splitting of surface-bound BO into adsorbed boron and oxygen atoms on Ru(10-15) by harmonic transition-state theory on r²SCAN+rVV10//rev-vdW-DF2 (remark: the same calculation in rev-vdW-DF2 missed its lab check on barriers; the barrier may be too low, as DFT didn't follow the whole path) -> log10 of the forward rate constant in s⁻¹ (200 °C) -5.0, log10 of the forward rate constant in s⁻¹ (300 °C) -1.9, log10 of the forward rate constant in s⁻¹ (400 °C) 0.2, log10 of the backward rate constant in s⁻¹ (300 °C, per site at unit coverages) 1.6
CHOH adsorbate on CoSi2(111), Si-terminated by rev-vdW-DF2 (remark: this method missed its lab check) -> formation energy (against CH4(g), H2O(g) and H2(g)) 1.57 eV
clean Si(001)-(2×1) with one Ga atom in the nearest equivalent top-layer site not bonded to the reaction site, reaction PH3(g) → PH2* + H* (dissociative adsorption) at the two atoms of one dimer (bare Si and bare Si), 2.36 nm² slab cell by rev-vdW-DF2//r²SCAN+rVV10 (remark: not checked against measurements) -> reaction energy (from the separated reactants to the product) -2.13 eV
vacuum-separated Hf0.5Zr0.5O2 (010) slab containing 6 cation layers and constructed from the monoclinic structure (space group P21/c), alternating Hf/Zr layers, coverage of 2 H2O per 27 Å² surface cell on each side by HSE06 on r²SCAN+rVV10 geometries (remark: not checked against measurements; sensitive to the arrangement of H) -> magnitude of the difference between its faces' vacuum levels 0.01 eV, change in ionisation energy from the bare film (from the bulk band edge, mean of both faces) -2.17 eV
decomposition of adsorbed MoOBr to adsorbed MoBr and adsorbed O on silicon-terminated tetragonal MoSi2(112) with 12.1 preadsorbed oxygen atoms per square nanometer, simulation cell of 1.24 nm² in the surface plane by rev-vdW-DF2 (remark: the layer has a lower arrangement that the search missed; the barrier may be too high, as the path starts above the reactants' lowest state; the surface itself rearranges; the layer rearranges into a higher form than its reference, and a lower one may exist; may include a further rebuilding of the surface) -> Mo-O distance in the transition state (breaking bond) 2.72 Å, magnitude of the transition state's imaginary frequency (rigid slab) 69 cm-1, net Bader charge on the adsorbate in the transition state -1.25 e, zero-point correction to the forward barrier -0.03 eV
amorphous AlOF, reaction Al* + 3 F* + Al(CH3)3(g) → Al vacancy + AlF2(CH3)(g) + AlF(CH3)2(g) at a top Al atom (originally bonded to 4 F and 2 O), in a rebuilt form of the surface, 1.39 nm² cell by ωB97M-V//r²SCAN+rVV10 (remark: r2SCAN+rVV10 missed its lab check on which materials etch; one site of one small amorphous model) -> overall reaction energy per atom removed 4.97 eV
clean Ir(111) surface, C atom (bonded to 3 H and C) of intact adsorbed EtCOOH, surface coverage 0.98 nm⁻² by r²SCAN ΔSCF on r²SCAN+rVV10 geometries (remark: not checked against measurements; the hole is probably overscreened in this small cell) -> core-level C 1s binding-energy shift (relative to C bonded to 3 H and C in gaseous EtCOOH, after adding the adsorbate-free surface's work function) -0.12 eV, final-state (screening) part of the C 1s shift (relative to C bonded to 3 H and C in gaseous EtCOOH, after adding the adsorbate-free surface's work function) -1.25 eV
V_O+2H complex in a-InGaZnO (In:Ga:Zn = 5:1:3), EF = EC, 6 sampled sites capable of trapping electrons by DD-PBE0 (remark: a learned potential made the glass; not checked against measurements) -> share of sites whose stable charge is +2 100 %
amorphous Al2O3 with 7.2 OH per nm², Mo(CO)6 adsorbed on a full inhibitor layer of butyltrihydroxysilane (bound by Si(nBu)(OH)3 + OH* → SiC4H11O3* + H2O; 3.6 per nm²), less one molecule per cell,, 1.11 nm² cell by transition-state theory on HSE06-D3(BJ)//r²SCAN+rVV10 (remark: not checked against measurements; one patch of a glass that a learned potential made; the reference layer relaxed to a lower form; the slab has a lower form; with estimated vibrations) -> Arrhenius activation energy of molecular desorption (250 °C) 0.66 eV, log10 of the rate constant of molecular desorption in s⁻¹ (150 °C) 8.5, log10 of the rate constant of molecular desorption in s⁻¹ (250 °C) 10.1, log10 of the rate constant of molecular desorption in s⁻¹ (350 °C) 11.1
nitrogen substituting for oxygen in amorphous InGaZnO4, O site whose first coordination shell was In, Zn, In and In at 2.06, 2.16, 2.21 and 2.24 Å, respectively by HSE06 (relaxed in HSE06) (remark: a learned potential made the glass; not checked against measurements, and a related check on crystals missed; one site in one model; includes a lasting rearrangement of the glass) -> reaction energy of filling the O vacancy (negative if favourable) (from ½N2, charge 0 when empty and -1 when filled, Fermi level at the conduction band minimum) 0.57 eV, reaction energy of filling the O vacancy (negative if favourable) (from ½N2, charge +2 when empty and -1 when filled, Fermi level at the conduction band minimum) -0.52 eV
polar orthorhombic (Pca21) HfO2 with Y on 6.25% of the cation sites and Nb on 6.25% of the cation sites, 0 GPa, Hf28Y2Nb2O64 quasirandom supercell, single configuration by r²SCAN+rVV10 (remark: not checked against measurements) -> mean optical permittivity 4.81
the intermediate in the aqueous cleavage of the Si-O bond of Si(SiH3)3-OH (a cluster model of silicon) by HF, 3 further explicit waters, etchant at 1 mol/L, associative path; at this point: adduct by B3LYP-D4/C-PCM -> Si-O distance (bond to the leaving group) 1.873 Å, Si-F distance (new bond) 1.848 Å, angle between the new bond and the bond to the leaving group 177 degrees
α-Ga2O3, Na at the Ga position, 1×10²⁰ cm⁻³ of defects in the -2 charge state, neglecting phonon-carrier scattering by r²SCAN + T-matrix and Boltzmann transport (remark: this method missed its lab check on dopants that give free carriers; the defect's scattering is probably a little low) -> mean phonon-defect scattering rate (1.5 THz) 0.67 ns⁻¹, mean phonon-defect scattering rate (2 THz) 1.9 ns⁻¹, mean phonon-defect scattering rate (3 THz) 11 ns⁻¹, mean phonon-defect scattering rate (4 THz) 48 ns⁻¹, mean phonon-defect scattering rate (6 THz) 74 ns⁻¹, mean phonon-defect scattering rate (8 THz) 100 ns⁻¹
an isolated pair of neutral Ca and Ni atoms, lowest electronic state found, positive if the Ni end is positive by scalar-relativistic r²SCAN -> dipole moment (0.5 Å apart) -5.06 D, dipole moment (0.6 Å apart) 2.84 D, dipole moment (0.7 Å apart) -0.99 D, dipole moment (0.8 Å apart) -2.51 D, dipole moment (0.9 Å apart) -3.46 D, dipole moment (1 Å apart) -4.12 D
MoN/o-HfO2/MoN stack in short circuit ((111)-oriented Pca2_1 film, N-terminated (0001) electrodes), 6 cation monolayers, single-domain state, abrupt contacts to NiAs-type MoN strained onto the film, P defined relative to centrosymmetric cubic fluorite by RPBE on r²SCAN+rVV10 geometries (remark: not checked against measurements; the electrode is strained by up to 5.9%; an electrode reconstructed) -> out-of-plane electric field in the film (negative if it opposes the polarization) -1.3 MV/cm
cubic Ni (Fm-3m, #225), pure shear stress on the (110) plane in the [1-10] direction by RPBE -> true shear stress (at 1.4% shear strain) 0.80 GPa, true shear stress (at 3.5% shear strain) 1.97 GPa, true shear stress (at 7% shear strain) 3.71 GPa, true shear stress (at 10.5% shear strain) 5.10 GPa, true shear stress (at 14% shear strain) 6.01 GPa, true shear stress (at 17.5% shear strain) 6.29 GPa